formula & theory & interface separation energy [J m⁻²] & minimum atom–atom distance between film and substrate [Å] & ΔΦ (CoSi relative to Sr$_3$SnO) [eV] \\
\hline
P213 CoSi(110) on Pm-3m Sr3SnO(110) & r²SCAN+rVV10 & 1.49 & 2.79 & 3.27 \\